Computed values

According to DFT-HSE06, lithium hexahydridoplatinate(IV) (Li2PtH6) in #225 ([110] axis strained uniaxially by -1%) has a theoretical Eg of 3.78 eV.